Calculated properties

| formula | symmetry | case | theory | average DOS within approximately ±0.2 eV of the Fermi level [states/eV per atom] |
|---|---|---|---|---|
| (0 1 0) In2PdLa2 surface | C2/m, monoclinic | film 6.0 angstroms in thickness | TASK | 0.545 |
| In2Zr | - | slab model of the (001) surface, ~14 Å thick | HISS | 0.276 |